Simulation summary

Task: estimate the r2SCAN+rVV10 result for O-site H (1-fold site) in tetragonal lead titanate in P4mm (1 out of 18).
Answer: energy of substitution 4.73 eV

Q: What does r2SCAN+rVV10 give for orthorhombic MnPt3Cu in Cmcm (remark: not the ground state)?
A: The electronic density of states near the Fermi level (within about 0.2 eV) is 0.708 states/eV per atom, the spin polarization near the Fermi level is 16.69 % and the maximum spin magnetic moment on a single atom is 4.042 Bohr magnetons.

Q: What does OFR2 give for neutral Xe at an interstitial site in hexagonal Hf3Cu2Zn3 in P-62m (24-atom cell, μi = μi(pure element)) (remark: doubtful: it includes the strain energy of another functional's geometry)?
A: The formation energy E_f is 5.23 eV.

Q: What does r2SCAN+SOC give for Se substituting for P in Zn2SnSiP4 in I-4 (1 in 16) (remark: doubtful: it includes the strain energy of another functional's geometry)?
A: The energy of substitution is 0.73 eV.

Task: estimate the HSE result for orthorhombic AuCuZn2(100) in Pmmn (slab thickness = 11.0 Å) (remark: doubtful: it includes the strain energy of another functional's geometry).
Answer: γ_surf 0.92 J m-2

Task: estimate the GGA-PBEsol result for MgBeHg4S6 in Cm.
Answer: transverse sound velocity vt of the polycrystalline aggregate 1.786 km/s, Debye temperature derived from elastic moduli 212.0 K and reciprocal of the direction-averaged inverse hole effective mass 0.322 m₀

Q: What does AM05 give for N-site S (next to 2 Hf and 4 Y) in tetragonal Y4HfN5 in I4/m (1 out of 15)?
A: The electronic density of states near the Fermi level (within about 0.4 eV) is 0.168 states/eV per atom.

Q: What does r²SCAN give for orthorhombic Fe2CoNi5 in Cmmm?
A: The net spin moment is 1.41 μ_B/atom.

Q: What does r2SCAN+D3(BJ) give for Sc2HfPd3Ge3 in Amm2?
A: The cell volume per atom is 16.7 Å³/atom.

Task: estimate the r²SCAN result for hexagonal ZrNb3N4 in P-6m2.
Answer: length of lattice vector a 3.013 angstrom and cell length c 11.15 angstrom

Task: estimate the vdW-DF-C09 result for a slab model of the (11-20) surface of KZrTe2 (~8 Å thick, indexed on the ordered crystal's axes, outermost K replaced by Na).
Answer: electronic density of states near the Fermi level (within about 0.2 eV) 0.589 states/eV per atom

Q: What does SCAN+rVV10 give for the (100) surface of Ta4Mo3 in C2/m (10.1 Å film) (remark: doubtful: it includes the strain energy of another functional's geometry)?
A: The γ_surf is 3.27 J m-2.

Q: What does LDA give for monoclinic HgZn2Se3(010) in Cc (slab thickness = 6.2 Å)?
A: The calculated minimum direct energy gap is 1.658 eV.

Task: estimate the r2SCAN+rVV10 result for monoclinic Be2Ge2PAs3 in C2.
Answer: average electron effective mass 0.32 m₀

Task: estimate the HSE result for rhombohedral Cs3Rb2CuSb2 in R-3m.
Answer: length of lattice vector a 6.377 angstrom, cell length c 29.29 angstrom, density 4.235 g/cm^3, average nearest-neighbour interatomic distance 3.329 angstrom and average Sb nearest-neighbor distance 2.523 angstrom

Q: What does r2SCAN+rVV10+SOC give for C-site P in zeta-Fe2N-type ditungsten carbide (doped with 25% phosphorus)?
A: The electronic density of states near the Fermi level (within about 0.4 eV) is 0.483 states/eV per atom.

Q: What does r²SCAN give for Al-site As in cubic Nb3Al2C in P4_132 (1 out of 8)?
A: The length of lattice vector a is 7.084 angstrom, the average nearest-neighbor distance at the 12-coordinate dopant site is 2.887 angstrom and the volume change per atom is -0.337 %.

Q: What does SevenNet-l3i5 (machine-learned potential) give for TiIrPdCu in F-43m?
A: The lowest optical phonon frequency at Γ (imaginary shown as negative) is 72.10 cm^-1.

Q: What does B3LYP give for I-site Te in orthorhombic antimony selenoiodide in Pnma (doped with 8.33% tellurium)?
A: The calculated widest band gap in the vicinity of the Fermi level is 1.159 eV, the total spin moment per cell is 1 Bohr magnetons and the maximum spin magnetic moment on a single atom is 0.403 Bohr magnetons.
When undoped SbSeI (Pnma) is measured, the band gap is 1.7 eV.

Task: estimate the WC result for monoclinic La2AgGa10 in C2/m.
Answer: electronic density of states near the Fermi level (within about 0.4 eV) 0.315 states/eV per atom

Task: estimate the HSE result for Zr substituting for Sr in SrCa7 in Fm-3m (1 in 4).
Answer: energy of substitution 1.92 eV

Q: What does HSE give for Se-site S (next to 2 Ti and 1 Zr) in a sheet of HfZrTi2Se8 (1 out of 32) (remark: doubtful: it includes the strain energy of another functional's geometry)?
A: The energy of substitution is -0.26 eV.

Task: estimate the GGA-PBEsol result for tetragonal Sc2Cu2In(100) in P4/mbm (slab thickness = 7.1 Å).
Answer: γ_surf 1.65 J m-2

Task: estimate the GGA-PBEsol result for the (101) surface of V5Cr4Ni in P4/mmm (8.5 Å film).
Answer: calculated energy band gap 0.00 eV